Calculated properties

compound  symmetry  method  result
monoclinic Pt2LaSr  P21/m  r²SCAN  Bader volume averaged over Sr sites 19.5 Å3; Bader volume averaged over La sites 21.8 Å3; Bader volume averaged over Pt sites 31.2 Å3
orthorhombic AgTl2CsI4  Cmcm  r2SCAN+rVV10  Bader volume averaged over Cs sites 41.8 Å3; Bader volume averaged over Tl sites 33.0 Å3; Bader volume averaged over Ag sites 25.0 Å3; Bader volume averaged over I sites 51.9 Å3
cubic GaAgMgCa  F-43m  r²SCAN  Bader volume averaged over Ca sites 13.5 Å3; Bader volume averaged over Mg sites 7.7 Å3; Bader volume averaged over Ag sites 30.9 Å3; Bader volume averaged over Ga sites 32.6 Å3
hexagonal Sc3Sb2Te  P63/mmc  r2SCAN+rVV10  Bader volume averaged over Sc sites 12.2 Å3; Bader volume averaged over Sb sites 37.9 Å3; Bader volume averaged over Te sites 38.8 Å3
SrAgZn2  Pmn21  r²SCAN  Bader volume averaged over Sr sites 21.5 Å3; Bader volume averaged over Ag sites 26.0 Å3; Bader volume averaged over Zn sites 22.3 Å3
orthorhombic GaZn2Sc2  Cmmm  r²SCAN  Bader volume averaged over Sc sites 12.2 Å3; Bader volume averaged over Zn sites 19.3 Å3; Bader volume averaged over Ga sites 25.4 Å3
LaRh2In4  Pnma  r²SCAN  Bader volume averaged over La sites 22.2 Å3; Bader volume averaged over Rh sites 22.6 Å3; Bader volume averaged over In sites 21.0 Å3
triclinic Cu8Sr16O23  P-1  r2SCAN+U  Bader volume averaged over Sr sites 16.4 Å3; Bader volume averaged over Cu sites 13.1 Å3; Bader volume averaged over O sites 14.3 Å3